Simulation summary

When Pb substituting for V in α-V2O5 (Pmmn) (1 in 8) is calculated with DFT-HSE06 (remark: doubtful: the cell isn't fully relaxed), the substitution energy is 8.47 eV.